Computed values

La2TiInO6 (P4/mmm, No. 123) by GGA-PBE (remark: doubtful) => density of states within about 0.2 eV of the Fermi level 0.302 states/eV per atom
Mo3WSe8 (Pmm2, No. 25), (010)-plane biaxial strain: +1.5% by GFN1-xTB (tight binding) => volume 20.3 Å³ per atom
InSbTe3 (P-1, No. 2) by DFT-LDA => density of states within about 0.2 eV of the Fermi level 0.294 states/eV per atom
ScInAl2N4 (Aem2, No. 39) by TPSS => hole mass (harmonic mean over directions) 1.218 m_e
Ta3NbO10 (Amm2, No. 38), (001)-plane biaxial strain: -2.4% by PET-OMAD-S+D3(BJ) (machine-learned potential) => volume 16.4 Å³ per atom
ScCu3Ga2O6 (C2/m, No. 12) by SevenNet-0+D3(BJ) (machine-learned potential) => bulk modulus 142 GPa
HfZrNb2O8 (P2/m), +1.5% uniaxial strain along [010] by GGA-PBE => longest distance from Nb to its first shell of neighbours 2.190 Å, mean transverse strain -0.577 %
VPtTe4 (C2/m) by PBE+D3(BJ) => net moment 0.25 μB per atom